DFT results

Compound	Symmetry	System	Functional	Remark	Result
reaction Sc(CH3CH(CH2)CH3)Cp2* → ScCp2* + CH3CH(CH2)CH3* on Al/Sc-terminated Al3Sc(111)	-	-	rev-vdW-DF2	-	Sc-C bond length in the transition state (breaking bond) 2.50 Å; absolute value of the transition-state imaginary frequency, frozen slab 171 cm-1; net Bader charge of the adsorbate at the transition state -0.20 e; zero-point energy correction to the forward activation energy -0.07 eV
PtAl	P2_13	Pt-Al divacancy	RPBE + transition-state theory with r²SCAN vibrations	the same calculation in r2SCAN missed its lab check on diffusion in compounds; a lower path may exist	log10 of the defect diffusion coefficient in cm²/s at 300 °C -11.6
hydroxylated monoclinic ZrO2(-111), with 4.5 bridging OH per nm²	-	surface Zr atom (bonded to 6 O, and to O of the adsorbate; 1.6 Å below the adsorbate-free surface's top heavy atom; one of 2 alike) beside the adsorbed product of the step O-H* + MoO2Cl2 → O-MoO2Cl* + HCl, coverage 0.75 per nm²	r²SCAN+rVV10	the product may have lower forms	shortest Zr–O bond length 2.04 Å; longest Zr–O bond 2.32 Å; d(Zr–O_ads) 2.33 Å
reaction 4 [Al(N(CH3)2)3]2(g) + Ta(CH3)3Cl2(g) → Al3Ta(s) + 3 Al(N(CH3)2)2(CH3)(g) + 2 Al(N(CH3)2)2Cl(g) + 7 HN(CH3)2(g) + 7 CH3NCH2(g)	-	-	RPBE//rev-vdW-DF2	this method missed its lab check, putting depositions too far uphill	ZPE-uncorrected reaction energy (electronic energies only) 9.18 eV; ΔG_rxn (200 °C, each gas at 1 bar) -3.68 eV; ΔG_rxn (300 °C, each gas at 1 bar) -6.17 eV; ΔG_rxn (400 °C, each gas at 1 bar) -8.63 eV
Si2ON2	Cmc2_1	Gd_Si	r²SCAN with HSE06 band edges + a polaron self-interaction correction	this method missed its lab check on levels	zero-phonon line energy E_ZPL for capture of an electron by the defect with charge 0 4.93 eV; d_FC (electron capture, initial charge state 0) 1.27 eV; mean phonon energy ħω for electron capture at q = 0 77 meV; classical nonradiative multiphonon (NMP) barrier for electron capture in charge state 0 2.63 eV; 300 K emission peak width (FWHM) for capture of a CBM electron by the 0 charge state 0.78 eV
fluorinated α-Al2O3(0001) with 15.3×10¹⁴ F/cm²	-	reaction Al(C2H5)* + 2 F* → Al vacancy + AlF2(C2H5)(g) at a top Al atom (originally bonded to 3 O and 3 F), in-plane supercell area: 1.37 nm2	rev-vdW-DF2//r²SCAN+rVV10	not checked against measurements	energy cost of releasing the etch product from the surface into the gas phase 2.66 eV
amorphous In-Zn mixed oxide with a molar In-to-Zn ratio of 1:1	-	In atom (with a share of the trapped electrons; neighbours O at 2.04, 2.15, 2.29 and 2.29 Å; nearest metal Zn at 2.96 Å; 1.92 Å from the defect) at an O vacancy (charge 0; the missing O was bonded to 4 In; nearest metals In at 1.9 Å, In at 2.1 Å, In at 2.2 Å, In at 2.4 Å and Zn at 3.5 Å)	HSE06 on r²SCAN geometries	such values missed their lab check, which had only other elements; a learned potential made the glass; it may ionize in a larger cell	¹¹⁵In NMR quadrupolar coupling parameter C_Q -236 MHz; asymmetry parameter η of the electric field gradient tensor 0.69
bare ruthenium(0001)	-	bis(ethylcyclopentadienyl)ruthenium adsorbed on a full inhibitor layer of HCOOH (bound by HCOOH → CHO2* + ½ H2; 7.6 per nm²), 1.57 nm² periodic slab model	transition-state theory on rev-vdW-DF2//r²SCAN+rVV10	not checked against measurements; with estimated vibrations	Arrhenius activation energy for molecular desorption (250 °C) 0.65 eV; log10 of the first-order rate constant for molecular desorption in s⁻¹ at 150 °C 10.5; log10 of the first-order rate constant for molecular desorption in s⁻¹ at 250 °C 12.0; log10 of the first-order rate constant for molecular desorption in s⁻¹ at 350 °C 13.0
O-vacancy defect with H and F added, near the a-SiO2/a-InGaZnO4 heterointerface	-	1.3 Å into the a-InGaZnO4 from interface 1	HSE06	one site in one model	M_tot (spin) for charge state +2 0.00 μB
gas-phase reaction SnH3(iPr) → SnH2 + C3H8	-	-	CCSD(T)//PBE0-D3(BJ)	not checked against measurements	ΔH^‡(298 K), single step 203.8 kJ/mol
the gas-phase dissociation Co(SiH3)(CO)3 → Co(CO)3 + SiH3	-	-	ωB97M-V//ωB97X-D3(BJ)	not checked against measurements; the double hybrid and the other functionals disagree	ΔE_diss(0 K) 1.99 eV
gas-phase reaction GeCl2(NHMe2) → GeCl2 + HNMe2	-	-	a collision-limit estimate on ωB97M(2)//PBE0-D3(BJ)	not checked against measurements	common logarithm of an upper bound on the high-pressure-limit rate constant in s⁻¹ at 200 °C 5.9; common logarithm of an upper bound on the high-pressure-limit rate constant in s⁻¹ at 300 °C 8.1; common logarithm of an upper bound on the high-pressure-limit rate constant in s⁻¹ at 400 °C 9.6
β-Si3N4(0001) with 6.0 OH and 6.0 NH per nm², carrying the product of O-H* + MoO2(acac)2 → O-MoO2(acac)* + Hacac	-	reaction MoO2(acac)* + H2 → MoHO2* + Hacac, 1.50 nm² periodic slab model	r²SCAN+rVV10	the slab has a lower form	zero-point energy of the transition state less that of the separated reactants 0.13 eV
the reaction CH3F* → CH3* + F* on Al-terminated γ-TiAl(110)	-	-	RPBE//rev-vdW-DF2	may include the slab's own magnetism; the program warned about an electronic state	activation energy from the adsorbed reactant 0.54 eV; E_TS − E(gas-phase reactant) 0.58 eV
AlMe3 adsorbed on Si(100)-(2×1), with one OH and one H on each dimer, and every OH on the same side of the row	-	molecular adsorption, coverage 0.85 nm⁻²	ωB97M-V//r²SCAN+rVV10	not checked against measurements; at best metastable, as a reacted form is lower in r2SCAN+rVV10	adsorption energy relative to ½ Al2Me6 -0.86 eV
amorphous In2O3	-	O atom (bonded to 4 In; 3.09 Å from the defect) at interstitial H (charge +1; as a hydroxyl; nearest metals In at 2.6 Å, In at 2.6 Å, In at 2.6 Å, In at 3.1 Å and In at 3.5 Å)	r2SCAN	not checked against measurements; a learned potential made the glass; without the cell's charged background, about 0.2 eV higher per unit of positive charge; with the core hole its sign may differ	O 1s binding energy shift without final-state effects, relative to the O average in the defect-free film 0.24 eV; ΔE_B(O 1s, initial state) with respect to the same site in the defect-free cell 0.03 eV
CF3C(O)CC(CF)O adsorbed on Cu(111)	-	-	optB88-vdW//rev-vdW-DF2	the same calculation in rev-vdW-DF2 missed its lab check	E_form using H2O, CH4, HF and H2 gases as references 10.65 eV
SiHCl3* on β-Ga2O3(010) fluorinated with 2.9 on-top and 8.7 bridging F per nm²	-	molecular adsorption, coverage 0.73 nm⁻²	r²SCAN+rVV10	the surface is metastable, as it has a lower form; at best metastable, as a reacted form is lower in r2SCAN+rVV10	d_min(Cl_ads-Ga_surf) 2.42 Å; d_min(Si_ads-F_surf) 1.77 Å; largest change in Si-Cl bond length on adsorption 0.174 Å; largest change in Si-H bond length on adsorption 0.005 Å
fully passivated Ge(100)-2×1 with one OH on each dimer atom along one side of the row and one H on each along the other	-	band of the torsion of OH bonded to Ge (one mode per cell) at the reacting site after the step O-H* + HfCl4 → O-HfCl3* + HCl, slab model with a cell area of 1.3 nm²	rev-vdW-DF2	the product may have lower forms	harmonic vibrational frequency 444 cm-1
surface reaction SiF2* → SiF* + F* on the Si-terminated MnP-type RhSi(011) surface (axes b < a < c)	-	-	rev-vdW-DF2	this method missed its lab check	activation energy from the adsorbed reactant 0.49 eV; E_TS − E(gas-phase reactant) -2.00 eV
Pca2₁ Hf0.5Zr0.5O2 with 6.25% Ce on the cation sites	-	(001) film, in-plane biaxial strain -3%, a single quasi-random Hf15Zr15Ce2O64 configuration	PBEsol	not checked against measurements	calculated bandgap energy (counting any defect levels) 2.20 eV
rock-salt MgO	-	Zn_Mg, minimum-energy configuration at every charge state	DD-r²SCAN	not checked against measurements	diagonal component of the isotropic elastic dipole tensor, P_11 = P_22 = P_33 (charge state 0, positive for lattice expansion) 1.0 eV
Si dangling bond (backed by two Si and one O) with added F near the interface of SiO2 on Si(001) (model 3)	-	depth in Si = 0.8 Å, relative to interface 2	HSE06	one site in one model; the site was built around H, so may be tight; a lower structure may be missing; not checked against measurements	binding energy with respect to atomic F (positive = exothermic binding), q = 0 → 0 5.63 eV; F binding energy with respect to the isolated atom, Fermi energy at the valence-band edge of Si (positive if binding is favourable) 5.08 eV; energy required to remove F as a free atom with E_F at the center of the Si bandgap 5.63 eV; binding energy relative to an isolated F atom with the Fermi level at the Si conduction band minimum (positive = bound) 5.63 eV
reaction Ir(EtCp)(chd)* + O* → Ir(chd)* + cyclo[C(CH2CH3)(O)CHCHCHCH]* on Ir(111)	-	chd: 1,3-cyclohexadiene	rev-vdW-DF2	this method puts whole depositions too far uphill	reaction energy at infinite separation of the adsorbed species -2.47 eV
Si32P4O74 model of phosphosilicate glass with one phosphorus atom per eight silicon atoms	-	reaction Si-O + HBr → Si-Br + H-O of one molecule with one Si-O bond, unreacted molecule beside one Si–O bond (1.63 Å, chosen for a low saddle-point energy), Si under attack 4-fold coordinated by O, leaving O 2-fold by Si at 126° to the bond	r²SCAN+rVV10	the glass is a bond-switching model	partial charge of the attacked silicon from Bader analysis 3.27 e; Bader charge on the leaving O atom -1.63 e; Bader charge of the molecule-derived Br -0.25 e; q_Bader(transferred H) 0.26 e
gas-phase formation of Hf(OOH)Cl3 and HCl from HfCl4 and H2O2 by protonolysis	-	-	r²SCAN-D4//ωB97X-D3(BJ)	the same calculation in ωB97M-V missed its lab check on activation energies; the saddle lies below the separated products	activation enthalpy at 298 K relative to the separated reactants on the singlet surface -19.0 kJ/mol
Al2Lu	Fd-3m	Al vacancy	r2SCAN	not checked against measurements	migration volume ΔV_m 2.1 Å³; attempt frequency from Vineyard theory 8.1 THz; modulus of the transition state's imaginary vibrational frequency 4.2 THz
2H-AlN	-	N_Al, charge +3, spin 1/2, about Cs symmetry, nucleus: Al with 4 N at 1.88 to 1.91 Å, 3.37 Å from the atom with the most spin	HSE06	-	²⁷Al quadrupolar coupling constant 2.26 MHz; η_Q 0.23; net spin within the atom's Voronoi cell -0.001 electrons
Hf6PtAl2	P-62m	structure optimized with r2SCAN	r²SCAN + spin-orbit coupling + Boltzmann transport with a constant mean free path	the same calculation in r2SCAN missed its lab check; so anisotropic that a polycrystal's value can lie far from the mean	apparent carrier concentration from the magnitude of the mean Hall coefficient at 295 K 1.31 ×10²² cm⁻³; Hall mobility at 295 K divided by the mean free path in nm 3.28 cm² V⁻¹ s⁻¹
[Zn(NH2OH)2(H2O)4]²⁺ dissolved in water	-	octahedral, singlet, ligand bound by 1 O on N and 1 amine N, protonated at O on N and amine N; ligand, in any protonation state: hydroxylamine	ωB97M-V/SMD//B3LYP-D4 with 12 explicit outer waters	-	net IAO charge on the outer-sphere waters 0.38 e
wurtzite AlN with Zn on 16.7% of the cation sites and Hf on 16.7% of the cation sites	-	(0001) film at -2% biaxial strain, one quasi-random Al32Zn8Hf8N48 cell, single domain	r2SCAN	the same calculation in r2SCAN+rVV10 missed its lab check	out-of-plane d33,f of a substrate-clamped film 4.92 pm/V
4H-SiC	-	P_C–H_i, minimum-energy configuration at every charge state	r2SCAN	not checked against measurements	defect relaxation volume for q = 0 14.4 Å³; formation energy sensitivity to equibiaxial tensile strain in the (001) plane for the defect with charge 0, ∂E_form/∂ε -352 meV/%; minimum ∂E_form/∂ε over orientations, uniaxial tension along [100] with lateral relaxation, charge state 0 -143 meV/%; highest slope of formation energy vs. tensile strain among defect orientations, uniaxial stress along [100], charge 0 -140 meV/%